Calculated properties

## GaInN₂(112̄0) surface in R3̄m, 9.5 Å thin film
GGA-PBE results
⟨dNN⟩: 2.043 Å
separation of the film's two opposite outermost atomic planes: 8.578 Å
shortest nearest-neighbor distance: 1.931 Å

## PtCu in C2/m, (100) surface, 10.6 Å film
r²SCAN results
⟨dNN⟩: 2.563 Å
separation of the film's two opposite outermost atomic planes: 9.189 Å
shortest nearest-neighbor distance: 2.523 Å

## layered hexagonal AlN(0001) surface in P6₃/mmc, 12.6 Å thin film
GGA-PBE results
⟨dNN⟩: 1.913 Å
separation of the film's two opposite outermost atomic planes: 10.55 Å
shortest nearest-neighbor distance: 1.912 Å

## YRe₂(101̄0) surface in P6₃/mmc, 4.7 Å thin film
GGA-PBE results
⟨dNN⟩: 2.640 Å
separation of the film's two opposite outermost atomic planes: 3.357 Å
shortest nearest-neighbor distance: 2.332 Å